With r2SCAN meta-GGA, we obtain for tetragonal CeFe₂Si₂ (space group I4/mmm) (remark: metallic, and in good metals electrons carry most of the heat) a B/G of 1.70, a compressional wave velocity of 5.77 km/s, a transverse elastic wave velocity v_t of 3.32 km/s, an average sound speed v_avg of 3.68 km/s, a Debye temperature (Θ_D) of 431 K and a lower limit of lattice thermal conductivity of 1.1 W/m·K.